Computed values

Hf2Ti5IrSi8 [Pm], +3.6% biaxial strain in (010), no Poisson relaxation by r2SCAN+SOC → density of states within about 0.4 eV of the Fermi energy 0.485 states/eV per atom
NbW3Se8 [Imm2], +3% shear, axes [001] and [010] by GFN1-xTB (tight binding) → density of states within about 0.4 eV of the Fermi energy 0.358 states/eV per atom
AlBP2 [Amm2] by PBE+D3(BJ) → density of states within about 0.4 eV of the Fermi energy 0.080 states/eV per atom
Ge3Si5C4 [Pm], +1.6% biaxial strain in the (100) plane, other dimensions held by PBE → density of states within about 0.4 eV of the Fermi energy 0.179 states/eV per atom, average in-plane stress (tensile positive) 3.699 GPa
Fe3CoB4 [Imm2] by PBEsol → density of states within about 0.4 eV of the Fermi energy 0.649 states/eV per atom, spin polarization near the Fermi level -45.85 %, largest atomic spin magnetic moment 1.485 μB
Ga2AlN2P [P3m1], biaxial ε∥ = -0.75%, (0001) plane by optB88-vdW → density of states within about 0.4 eV of the Fermi energy 0.071 states/eV per atom
ordered WGe0.8Si1.2 [Cm], biaxial ε∥ = -1%, (001) plane by r2SCAN → density of states within about 0.4 eV of the Fermi energy 0.137 states/eV per atom
TaGeC2 [P3m1], ordered P3m1 structure with 38% unlike-atom pairs by revPBE → density of states within about 0.4 eV of the Fermi energy 0.281 states/eV per atom
Al3B3N5As [Amm2] by rev-vdW-DF2 → density of states within about 0.4 eV of the Fermi energy 0.125 states/eV per atom
TiVO4 [I41md], biaxial ε∥ = +2.25%, (001) plane by PBE → density of states within about 0.4 eV of the Fermi energy 0.338 states/eV per atom, spin polarization near the Fermi level 92.71 %, largest atomic spin magnetic moment 0.750 μB
TaVN2 [P-6], +2% biaxial strain in the (0001) plane by vdW-DF-cx → density of states within about 0.4 eV of the Fermi energy 0.237 states/eV per atom
LaCoAl4 [Pmma], uniaxial [001] strain of -2.4% by SCAN → density of states within about 0.4 eV of the Fermi energy 0.254 states/eV per atom